Computed values

Calculations on the Al2InSb3(11-20) surface (P3m1) (4.5 Å slab) with GGA-PBE yield an average nearest-neighbor distance ⟨d_NN⟩ of 2.682 Å, a film thickness (nucleus to nucleus) of 3.131 Å and a min. internuclear distance of 2.645 Å. With GGA-PBEsol, we obtain for Cd2HgSe3Te3Zn3 (P31m) an E_f of -0.38 eV per atom.